{"formula": "cubic Au3In", "sg": "Pm-3m", "xc": "SG4", "lowest optical phonon frequency at Γ (imaginary shown as negative) [cm⁻¹]": 59.20}
{"formula": "monoclinic ZrSe2Br2", "sg": "C2/m", "xc": "r2SCAN+rVV10", "remark": "doubtful: it includes the strain energy of another functional's geometry", "formation energy from the elements [eV atom⁻¹]": -1.42}
{"formula": "triclinic MgHg3Zn2S2Se4", "sg": "P1", "xc": "DFT-LDA", "V/N [Å^3/atom]": 24.4}
{"formula": "orthorhombic TiV2Ru", "sg": "Immm", "xc": "DFT (PBEsol)", "formation energy from the elements [eV atom⁻¹]": -0.36}
{"formula": "hexagonal SrNi2Zn3", "sg": "P6/mmm", "xc": "r2SCAN meta-GGA", "average DOS within approximately ±0.2 eV of the Fermi level [states/eV per atom]": 0.509, "free-carrier plasma energy averaged over all directions [eV]": 5.570, "ωp (basal plane) [eV]": 4.576, "c-axis unscreened plasma energy [eV]": 7.154, "directionally averaged resistivity–mean free path product [10⁻¹⁶ Ω m²]": 10.24, "resistivity–mean free path product in the basal plane [10⁻¹⁶ Ω m²]": 13.54}
{"formula": "rock-salt tantalum carbide", "sg": "Fm-3m", "xc": "HSE06 hybrid DFT", "remark": "without LO-TO splitting", "top zone-centre optical mode [cm⁻¹]": 570}
{"formula": "rhombohedral BaAgAl2", "sg": "R-3m", "xc": "DFT (PBEsol)", "remark": "doubtful", "ωp (basal plane) [eV]": 4.991, "c-axis unscreened plasma energy [eV]": 3.120}
{"formula": "CsCl-type FeV", "xc": "DFT (PBEsol)", "remark": "without LO-TO splitting", "top zone-centre optical mode [cm⁻¹]": 211}
{"formula": "tetragonal Sr2PdH4", "sg": "I4/mmm", "case": "in the unit cell of Ca2PdH4", "xc": "DFT (PBEsol)", "lowest optical phonon frequency at Γ (imaginary shown as negative) [cm⁻¹]": 114.2}
{"formula": "FeB-type titanium monosilicide", "case": "+1% biaxial strain parallel to (001), zero out-of-plane strain", "xc": "r2SCAN+D3(BJ)", "average DOS within approximately ±0.2 eV of the Fermi level [states/eV per atom]": 0.271, "strain-induced change in total energy [meV per atom]": 3.382, "average of the two in-plane principal stresses (tension taken as positive) [GPa]": 3.705}
{"formula": "tetragonal RbLiWO4", "sg": "I-4", "xc": "GW (G₀W₀@r2SCAN)", "theoretical band gap Eg [eV]": 7.15}
{"formula": "cubic Ba2CaSeO6", "sg": "Fm-3m", "xc": "HSE06 hybrid DFT", "a [Å]": 8.184, "crystal density [g/cm3]": 5.935, "avg. NN distance rNN [Å]": 2.071}